Simulation summary

Ca1 In2 La1 Pt4 (P-6m2), (11-20) surface plane, slab thickness = 4.6 Å
functional: hybrid DFT (HSE06)
theoretical energy band gap: 0.00 eV

GdPdCd (P-62m)
functional: hybrid DFT (HSE06)
theoretical energy band gap: 0.00 eV

In1 La2 (Pnma)
functional: hybrid DFT (HSE06)
theoretical energy band gap: 0.00 eV

Ir3 Zn7 (C2/m), (100) surface plane, slab thickness = 13.3 Å
functional: DFT (r2SCAN)
theoretical energy band gap: 0.00 eV

Nb2 Ru1 Ta2 (I4/mmm), (001) surface plane, slab thickness = 16.3 Å
functional: HISS
theoretical energy band gap: 0.00 eV

Ba2 Cu1 Ge2 O7 (P-42_1m)
functional: hybrid DFT (HSE06)
theoretical energy band gap: 3.62 eV

Al3 Ga2 Ir1 Sc3 (P-62m), (10-10) surface plane, slab thickness = 23.0 Å
functional: DFT (r2SCAN)
theoretical energy band gap: 0.00 eV

Sn3GeS4Se4 (Pm), sheet, 2 layers
functional: optB88-vdW
theoretical energy band gap: 0.56 eV

Ag1 In5, (010)-oriented film, ~13 Å thick
functional: WC
theoretical energy band gap: 0.00 eV

SnSi3 (Imm2)
functional: DFT (PBEsol)
remark: doubtful: the gap is so narrow that the bands may be crossed or inverted
theoretical energy band gap: 0.08 eV

V4Mo5 (I4/mmm), (110) surface, 12.9 Å film
functional: DFT (PBEsol)
theoretical energy band gap: 0.00 eV

Ba4MgCuGe4O14 (P-4)
functional: DFT (PBEsol)
theoretical energy band gap: 0.64 eV